triclinic Zr3SnO8 (P1)
functional: r2SCAN meta-GGA
clamped-ion dielectric permittivity ε(∞): 4.70
wavenumber of the lowest optical phonon at the Γ point: 107 1/cm
maximum phonon frequency ω_max at Γ (with NAC): 778 1/cm
average polar-mode frequency ⟨ω⟩: 244 1/cm

cubic BaSnO3 (Pm-3m)
functional: r2SCAN meta-GGA
crystal density: 7.16 g cm⁻³
signed distance to the hull of all other phases (positive above): -36 meV atom⁻¹
cohesion energy: 5.23 eV atom⁻¹
observed: density 7.24 g/cm³

orthorhombic InAlO3 (Pnma)
functional: r2SCAN meta-GGA
computed energy gap: 3.2 eV

Ba4RuO6 (R-3c), (12-32) surface
functional: r2SCAN meta-GGA
surface energy: 0.8 J/m²

triclinic Bi3SbO7 (P-1), carriers: electrons
functional: HSE06 hybrid DFT
smallest direct gap between the first and second conduction bands near the band edge (HSE06, no spin-orbit coupling, up to 5 eV): 0.37 eV

orthorhombic Zn2PI (Pna21), temperature: 300
functional: Boltzmann equation in r2SCAN
average lattice thermal conductivity at 300 K (r2SCAN): 0.70 W m⁻¹ K⁻¹
300 K lattice thermal conductivity (LTC) in the lowest-κ direction from r2SCAN Boltzmann transport calculations: 0.67 W m⁻¹ K⁻¹
lattice thermal conductivity anisotropy ratio κ_max/κ_min at 300 K (BTE, r2SCAN): 1.22
mean fractional phonon linewidth at T = 300 K from r²SCAN Boltzmann transport calculations: 5.82 %
ratio of coherence conductivity κc to total lattice thermal conductivity κL at 300 K (BTE with the r2SCAN functional): 30.46 %

monoclinic Li4GaSbO6 (C2)
functional: r2SCAN meta-GGA
E_form: -2.1 eV atom⁻¹

tetragonal SrCoGe3 (I4mm), compare: mixture
functional: LDA against the same mixture relaxed again
LDA energy relative to the mixture of competing phases: -41 meV atom⁻¹

monoclinic Ti8C2N3 (C2/m)
functional: G0W0 from r2SCAN
inelastic lifetime τ of 2 eV electrons in the G0W0 approximation: 4.8 fs
inelastic mean free path (IMFP) of 2 eV electrons from G₀W₀: 0.9 nm
inelastic mean free path (IMFP) of 5 eV electrons from G₀W₀: 0.2 nm
inelastic lifetime τ of 2 eV holes in the G0W0 approximation: 4.0 fs
inelastic mean free path (IMFP) of 2 eV holes from G₀W₀: 0.7 nm

Li2Ga7 (R3m), temperature: 300
functional: r2SCAN meta-GGA
c-axis lattice thermal conductivity at 300 K from the Boltzmann transport equation with r2SCAN: 1.29 W m⁻¹ K⁻¹

tetragonal Ba3Nb2S7 (I4/mmm), (001) slab
functional: r2SCAN meta-GGA
surface energy: 0.4 J/m²

rhombohedral ordered ZnSe0.75S0.25 (R3m)
functional: Boltzmann equation in r2SCAN
ratio of coherence conductivity κc to total lattice thermal conductivity κL at 300 K (BTE with the r2SCAN functional): 2.00 %
lattice thermal conductivity anisotropy ratio κ_max/κ_min at 300 K (BTE, r2SCAN): 1.11
300 K lattice thermal conductivity (LTC) in the lowest-κ direction from r2SCAN Boltzmann transport calculations: 14.27 W m⁻¹ K⁻¹
mean fractional phonon linewidth at T = 300 K from r²SCAN Boltzmann transport calculations: 1.40 %
average κL at 300 K (BTE, r2SCAN): 15.35 W m⁻¹ K⁻¹
direction-averaged κL (r2SCAN, 300 K, 20 nm grains): 3.2 W m⁻¹ K⁻¹

monoclinic Mn2V3O8 (C2/m)
functional: r2SCAN+U
remark: without LO-TO splitting
highest optical phonon frequency at Γ: 690 1/cm

monoclinic Ti4NbC4 (C2/m), (001) slab
functional: r2SCAN meta-GGA
surface energy: 2.4 J/m²

CsTeSe3 (P21/c)
functional: r2SCAN+rVV10
mean atomic volume: 34 Å^3/atom

rhombohedral Cu3TaSe3S (R3m)
functional: HSE06 hybrid DFT
computed direct gap Eg^dir: 3.10 eV
computed band-gap energy (incl. SOC): 2.47 eV

cubic CuGa5O8 (F-43m), (100) slab
functional: r2SCAN+U
work function: 4.3 eV

NiAs-type TiSb (P63/mmc), (10-10) surface
functional: r2SCAN+rVV10
surface energy: 1.3 J/m²

monoclinic Ge3As2P (C2/m)
functional: AMSET without the carriers' screening of phonons (r2SCAN's bands fitted to HSE06's, with spin-orbit coupling)
AMSET thermopower at n = 10¹⁹ cm⁻³ and T = 600 K: -400 μV/K
electron POP scattering rate at 600 K (undoped crystal): 13.7 per ps
relative contribution of polar optical phonons to electron scattering in the pure crystal at 600 K: 59 %
σ (AMSET, ne = 10¹⁹ cm⁻³, T = 600 K): 164 S/cm

elpasolite Rb2NaCrF6
functional: r2SCAN+U
bulk modulus K: 49 GPa

Rb2NaBiF6 (Fm-3m)
functional: r2SCAN meta-GGA
bulk modulus K: 39 GPa

Ti2SiO6 (P-31m)
functional: B3LYP, of the electrons alone, at long wavelengths
birefringence: 0.314
refractive index n: 2.351

tetragonal ScWC2 (I41/amd)
functional: DFT (PBEsol)
Allen–Dynes logarithmic average frequency: 16.7 meV
London magnetic penetration depth of the defect-free crystal: 56 nm
clean-limit coherence length: 69 nm
superconducting gap anisotropy on the Fermi surface: 55 %
λ × mean-squared phonon energy: 962 meV²

tetragonal TlInSe2 (I4/mcm)
functional: r2SCAN meta-GGA
bulk modulus K: 28 GPa

Mo5SiB2 (I4/mcm), (102) surface
functional: r2SCAN meta-GGA
work function: 4.4 eV

CuInSiSe4 (I-4)
functional: r2SCAN+rVV10
crystal density: 5.03 g cm⁻³
signed distance to the hull of all other phases (positive above): -2 meV atom⁻¹
cohesion energy: 3.73 eV atom⁻¹

tetragonal Ca2ZnN2 (I4/mmm)
functional: r2SCAN meta-GGA
κL along a at 300 K (BTE, r2SCAN): 10.66 W m⁻¹ K⁻¹
lattice thermal conductivity along the b axis at 300 K (BTE, r2SCAN): 10.66 W m⁻¹ K⁻¹
c-axis lattice thermal conductivity at 300 K from the Boltzmann transport equation with r2SCAN: 14.93 W m⁻¹ K⁻¹
mean free path above which phonons carry half of the heat at 300 K (Boltzmann transport, r²SCAN): 28.5 nm
lattice contribution to the thermal conductivity at 300 K (directional average, single isotope per element, r2SCAN + BTE): 12.94 W m⁻¹ K⁻¹
r2SCAN BTE 4ph share of heat-carrying phonon scattering at T = 300 K: 6.0 %

tetragonal MnPd4 (I4/m)
functional: r2SCAN meta-GGA
mean atomic volume: 15 Å^3/atom

monoclinic InAlTe3 (Cc)
functional: a calculation of effective masses (r2SCAN on HSE06's structure, without spin-orbit coupling)
separation ΔE between the top valence band and the next lower band at the hole band edge: 0.63 eV

monoclinic SrLaMgRuO6 (Pc)
functional: HSE06 hybrid DFT
computed direct gap Eg^dir: 2.74 eV

tetragonal ordered BeTe0.6Se0.4 (I-4m2)
functional: HSE06 hybrid DFT
computed direct gap Eg^dir: 2.68 eV

orthorhombic Hf3N4 (Pnma), (101) slab
functional: r2SCAN+rVV10
surface energy: 2.2 J/m²